formula	symmetry	case	method	result
CsRbH2S2	Pm	under biaxial strain of +1.5% in the (100) plane	hybrid DFT (HSE06)	theoretical Eg (direct) 4.101 eV
Cs2Li4AsSb	Pmm2	-	hybrid DFT (HSE06)	theoretical Eg (direct) 1.250 eV
GaSF	R3m	at 8 GPa	DD-RSH-CAM	theoretical Eg (direct) 5.998 eV
In2AlGaB2P6	P1	-	rSCAN	theoretical Eg (direct) 1.013 eV
Li2ThGeSe4	P2/m	at the lattice parameters of Li2ThSnSe4	hybrid DFT (HSE06)	theoretical Eg (direct) 2.277 eV
SnSi3	Imm2	+0.8% axial strain in the [001] direction	optB88-vdW	theoretical Eg (direct) 0.341 eV
Al2BN2P	Imm2	on the lattice of Ga2BN2P	DFT (LDA)	theoretical Eg (direct) 1.452 eV
PbSnS2	P4/nmm	-	TASK	theoretical Eg (direct) 0.450 eV
Li2TlNO4	I-42m	-	hybrid DFT (HSE06)	theoretical Eg (direct) 4.265 eV
BaCa2Sb2	P-3m1	-	hybrid DFT (HSE06)	theoretical Eg (direct) 2.181 eV; hole effective mass (harmonic mean over directions) 0.478 mₑ
CsScS2O8	P-3m1	at the lattice parameters of RbScS2O8	TASK	theoretical Eg (direct) 5.614 eV
In3PAsSb	Imm2	-	hybrid DFT (HSE06)	theoretical Eg (direct) 0.408 eV
Ga4Se3S5	P1	(001) in-plane biaxial strain of +2.4%, no out-of-plane cell relaxation	DD-RSH-CAM	theoretical Eg (direct) 2.231 eV
Ga4Al2PSb5	P3m1	-	r²SCAN0	theoretical Eg (direct) 1.053 eV
Na2InGaSe4	I-4	-	AK13	theoretical Eg (direct) 3.158 eV
Ba2HfZrO6	Fm-3m	-	DD-r²SCANH	theoretical Eg (direct) 5.672 eV
HgMg3Te4	Amm2	-1% axial strain in the [001] direction	DFT (LDA)	theoretical Eg (direct) 1.159 eV
Cu2TiF6	P-31m	-	hybrid DFT (HSE06)	theoretical Eg (direct) 2.628 eV
Sr2H4SeS3	Cm	-1% axial strain in the [001] direction	evGW0@PBEsol	theoretical Eg (direct) 5.479 eV
Be4Te3Se	Amm2	-	HISS	theoretical Eg (direct) 3.024 eV
In2GaAlP4	P3m1	-	hybrid DFT (HSE06)	theoretical Eg (direct) 1.548 eV
fluorine	P63/m	external pressure of 1 GPa	CAM-B3LYP	theoretical Eg (direct) 10.24 eV
marcasite-type osmium diphosphide	-	-	hybrid DFT (HSE06)	theoretical Eg (direct) 1.738 eV
In3AlAs4	P3m1	-	hybrid DFT (HSE06)	theoretical Eg (direct) 0.819 eV